First-principles data

formula; theory; calculated least direct gap [eV]; lab value
wurtz-stannite AgCd2GaS4; HSE06; 2.23; optical gap 2.15 eV (orthorhombic, 300 K)